## AgFeSe$_{2}$ (space group Pna2$_{1}$, No. 33), transition: Néel
r²SCAN linear response, Monte Carlo results
Néel temperature from linear-response theory: 870 K

## NaMnAlAs$_{2}$ (space group P$\bar{4}$m2, No. 115)
r²SCAN linear response, Monte Carlo results
Néel temperature from linear-response theory: 387 K

## LiPdGaF$_{6}$ (space group P$\bar{3}$1c, No. 163), transition: Néel
r²SCAN linear response, Monte Carlo results
Néel temperature from linear-response theory: 24 K

## CuCdO2 (space group Pmma)
r²SCAN linear response, Monte Carlo results
Néel temperature from linear-response theory: 159 K

## CaFe$_{2}$S$_{4}$ (space group I422, No. 97)
r²SCAN linear response, Monte Carlo results
Néel temperature from linear-response theory: 638 K

## WF3 (space group Pm-3m), transition: Néel
r²SCAN linear response, Monte Carlo results
Néel temperature from linear-response theory: 519 K

## RbPtF3 (space group Pm-3m)
r²SCAN linear response, Monte Carlo results
Néel temperature from linear-response theory: 795 K

## LuMn2B2 (space group I4/mmm), transition: Néel
PBE linear response, Monte Carlo results
Néel temperature from linear-response theory: 827 K

## zinc-blende MnO, transition: Néel
r²SCAN linear response, Monte Carlo results
Néel temperature from linear-response theory: 168 K
lab value: MnO (Fm-3m): Néel temperature 122 K (susceptibility maximum)

## CsYCoS3 (space group Cmcm)
r²SCAN linear response, Monte Carlo results
Néel temperature from linear-response theory: 62 K

## K2Ni2CoF9 (space group P3m1), transition: Néel
r²SCAN+U linear response, Monte Carlo results
Néel temperature from linear-response theory: 286 K

## Mn$_{2}$Pt$_{5}$Zn (space group P4/mmm, No. 123), transition: Néel
PBE linear response, Monte Carlo results
Néel temperature from linear-response theory: 568 K

## Cu$_{3}$Fe$_{5}$S$_{8}$ (space group Pmc2$_{1}$, No. 26)
r²SCAN linear response, Monte Carlo results
Néel temperature from linear-response theory: 984 K

## SrCoN (space group P4$_{2}$/mmc, No. 131)
r²SCAN linear response, Monte Carlo results
Néel temperature from linear-response theory: 579 K

## ZnVCl$_{4}$ (space group Pmc2$_{1}$, No. 26)
r²SCAN linear response, Monte Carlo results
Néel temperature from linear-response theory: 240 K

## LiOsBrF$_{5}$ (space group P4/n, No. 85), transition: Néel
r²SCAN linear response, Monte Carlo results
Néel temperature from linear-response theory: 44 K

## NaFeS$_{2}$ (space group I$\bar{4}$2d, No. 122)
r²SCAN linear response, Monte Carlo results
Néel temperature from linear-response theory: 1024 K

## LaNiO$_{2}$ (space group P4/mmm, No. 123)
r²SCAN linear response, Monte Carlo results
Néel temperature from linear-response theory: 248 K

## cubic RbNiF3 (space group Pm-3m), transition: Néel
r²SCAN linear response, Monte Carlo results
Néel temperature from linear-response theory: 259 K

## KMnFeF$_{6}$ (space group Pmmm, No. 47)
r²SCAN linear response, Monte Carlo results
Néel temperature from linear-response theory: 427 K

## Rb$_{2}$NiPdF$_{6}$ (space group I4/mmm, No. 139)
r²SCAN linear response, Monte Carlo results
Néel temperature from linear-response theory: 35 K

## LiRuO$_{3}$ (space group R32, No. 155)
r²SCAN linear response, Monte Carlo results
Néel temperature from linear-response theory: 666 K

## cubic perovskite TlMnCl$_{3}$
r²SCAN linear response, Monte Carlo results
Néel temperature from linear-response theory: 162 K
lab value: TlMnCl3 (phase not stated): Néel temperature 118 K (weakly ferromagnetic at 108 K)

## KFeF$_{4}$ (space group Cmcm, No. 63)
r²SCAN linear response, Monte Carlo results
Néel temperature from linear-response theory: 193 K
lab value: Néel temperature 137 K